PBEsol gives the perovskite phase of SrTiO₃ ((110) film clamped to the lattice of SrVO3, space group Imm2) (remark: not checked against measurements) an E(strained) − E(stress-free) of 50.3 meV per formula unit, an average in-plane stress (tensile positive) of -7.2 GPa and a biaxial strain (positive = tensile) of -2.11 %.
PBEsol gives Al/F co-substituted rutile TiO₂ (1 Ti-site Al and 1 O-site F per 8 f.u.) (lowest-energy config. found, fully strained (101) epi film on IrO₂, SG P1) (remark: not checked against measurements; for one orientation of the dopants) an E(strained) − E(stress-free) of 8.1 meV per formula unit, an average in-plane stress (tensile positive) of -2.5 GPa, an in-plane strain εa imposed through the basal lattice constant (tensile > 0) of -2.40 % and a c-parameter misfit strain imposed on the film plane (+ tensile, − compressive) of 7.49 %.